First-principles data

1. Ga3PAs2 [C2221], neutral As-on-P antisite, 24-atom cell: HSE theoretical largest energy gap near the Fermi level 1.785 eV, theoretical gap between the highest occupied and lowest unoccupied levels 1.785 eV
2. F6KPt, (11-20)-cut slab, about 7 Å thick: TASK theoretical bandgap energy 0.00 eV
3. monoclinic O3Se3Sn4Te2 [Pm]: rev-vdW-DF2 electronic DOS in a window of about ±0.4 eV centered on the Fermi energy 0.232 states/eV per atom
4. tetragonal Au4RhY5 [P4/mmm], neutral yttrium vacancy (site 2 of 3), 40-atom cell: r²SCAN electronic DOS in a window of about ±0.4 eV centered on the Fermi energy 0.602 states/eV per atom
5. monoclinic HfMo2O8 [C2/c]: GGA-PBEsol V/N 12.7 Å³/atom
6. tetragonal GaRh4Sc2Zn [P4/mmm]: BEEF-vdW electronic DOS in a window of about ±0.4 eV centered on the Fermi energy 0.335 states/eV per atom
7. L10 AuCu, molybdenum dopant on a gold site, 1 in 16: BEEF-vdW (remark: doubtful: it includes the strain energy of another functional's geometry) substitution energy E_sub 1.62 eV
8. tetragonal CoHfSi2Zr [I-4m2]: GGA-PBEsol (remark: doubtful: it relaxed to a cell whose proportions differ from the given one's by over 8%) longitudinal sound velocity vl (polycrystalline) 5.045 km s⁻¹, polycrystalline shear wave velocity 2.210 km s⁻¹, θD from the mean sound velocity 293.6 K
9. Ag2In2S3Se [C2], Te substituting for S (site 1 of 2), 1 in 12: r²SCAN lattice parameter a 13.02 Å, cell length b 5.937 Å, cell parameter along the c axis 6.054 Å, mean distance between the dopant and its 4 nearest neighbours 2.775 Å, relative change in volume per atom 2.034 %
10. Cs2TaF2Br4 [C2/m], (110) surface, 6.1 Å film: r²SCAN ⟨dNN⟩ 2.508 Å, extent of the slab's atomic coordinates along the surface normal 3.558 Å, minimum interatomic distance 1.916 Å
11. tetragonal Ca4Sr3 [I4/mmm]: GGA-PBEsol (remark: without LO-TO splitting) highest phonon wavenumber at q = 0 (without LO–TO splitting) 155 cm^-1
12. trigonal SSeTe2W2 [P3m1], neutral tungsten vacancy (next to 3 S and 3 Te), 24-atom cell, from the pure elements: MACE-MPA-0 (machine-learned potential) (remark: doubtful: it includes the strain energy of another functional's geometry) formation enthalpy 2.03 eV
13. trigonal Fe2Ni7 [P-31m], (0001) surface plane, 12.0 Å film: r2SCAN+rVV10 magnetic moment per atom 1.24 μB/atom
14. RbAgO2 [Cmcm], N substituting for O, 1 in 16: r2SCAN+D4 M_tot per cell 1 μ_B, maximum local spin moment 0.768 μ_B
15. monoclinic CSZr4 [P2/m]: SevenNet-l3i5 (machine-learned potential) G_VRH 47.18 GPa, Hill-averaged Young's modulus 125.7 GPa, Hill-averaged Poisson ratio 0.332, longitudinal sound velocity vl (polycrystalline) 5.599 km s⁻¹, polycrystalline shear wave velocity 2.809 km s⁻¹, θD from the mean sound velocity 351.9 K
16. Ti3Al [I4/mmm]: r²SCAN lattice parameter a 3.960 Å, cell parameter along the c axis 8.489 Å
17. tetragonal La4Si4TiZr3 [I-42m]: PET-OMAD-S (machine-learned potential) E_form -0.59 eV atom⁻¹
18. tetragonal O4PtSn [I41md], (110) surface plane, 4.6 Å film: HISS+SOC EA 5.61 eV
19. tetragonal N2SrTi [P4/nmm], (100) surface plane, 17.3 Å film: vdW-DF3-opt2 (remark: doubtful: it includes the strain energy of another functional's geometry) E_surf 1.44 J/m²
20. stannite Cu2CdSnSe4 [I-42m]: HSE theoretical gap between the highest occupied and lowest unoccupied levels 0.681 eV
21. monoclinic CSi4Sn [Cm], neutral carbon vacancy (next to 4 Si), 36-atom cell: HSE electronic DOS in a window of about ±0.4 eV centered on the Fermi energy 0.142 states/eV per atom
22. Ta2NiAl3 [R-3m], Ag substituting for Ni, 1 in 4: r²SCAN lattice parameter a 5.104 Å, cell parameter along the c axis 11.89 Å, mean distance between the dopant and its 6 nearest neighbours 2.556 Å, relative change in volume per atom 2.044 %
23. orthorhombic BaO7Te2Zn [Ama2], antimony dopant on a tellurium site (6-fold site), 1 in 8: r2SCAN+D3(BJ) (remark: doubtful: the moment doesn't fit the electron count, so bands are partly filled on this k-mesh) M_tot per cell 0.553 μ_B, maximum local spin moment 0.128 μ_B
24. Ni2Al5 [C2/c], (001) surface, 16.5 Å film: HSE theoretical bandgap energy 0.00 eV